Q: What does Slack's formula on r2SCAN+U+rVV10's elastic constants give for B1 MgO?
A: The phonon thermal conductivity at T = 300 K (Slack model) is 178.4 W/(m K).
In experiments on it, the thermal conductivity is 36 W/(m K) (cubic).

Q: What does DFT (r2SCAN) give for the hexagonal Fe6Ga2B (11-20) surface (P-62m)?
A: The E_surf is 1.98 J/m2.

Q: What does DFT (r2SCAN) give for orthorhombic BaY2O4 (Pnma)?
A: The D_calc is 5.77 g cm⁻³, the decomposition energy (negative if stable) is -29 meV atom⁻¹ and the energy of cohesion is 6.68 eV/atom.

Task: estimate the r2SCAN, with independent particles result for rhombohedral Mg4Pd3Cu (R-3m).
Answer: thin-film extinction coefficient (k) at λ = 193 nm 1.25 and refractive index n of the film at 193 nm 0.92

Q: What does DFT (r2SCAN) give for the (130) surface of La2InO (Cmcm)?
A: The E_surf is 0.81 J/m2.

Task: estimate the DFT-PBEsol result for the orthorhombic BaZn2Sb2 (001) surface (Pnma).
Answer: electron work function 4.13 eV

Task: estimate the r2SCAN+rVV10, with independent particles result for orthorhombic GdTiO3 (Pnma) (gap: own, wavelength: 193, period: 100, width: 30, height: 150).
Answer: refractive index n of the film at 193 nm 2.26 and thin-film extinction coefficient (k) at λ = 193 nm 0.78

Task: estimate the DFT (r2SCAN) result for tetragonal NiSi3P4 (I-42m).
Answer: shear elastic modulus 71 GPa and Young's modulus 176 GPa

Q: What does B3LYP give for orthorhombic Si2Se (Cmcm)?
A: The net magnetization is 0.00 μ_B/atom.

Task: estimate the DFT (r2SCAN) result for tetragonal Y3BC3 (P4/mmm).
Answer: average volume per atom 15.3 Å³/atom

Q: What does hybrid DFT (HSE06) give for Ba3Sr4O7 (R-3m)?
A: The calculated minimum vertical gap between the valence and conduction bands is 4.06 eV, the calculated SOC-corrected band gap is 4.00 eV, the D_calc is 5.52 g cm⁻³ and the decomposition energy (negative if stable) is 22 meV atom⁻¹.

Q: What does r2SCAN+rVV10 give for the (210) surface of CuGa3As2Te2 (C2)?
A: The E_surf is 0.68 J/m2.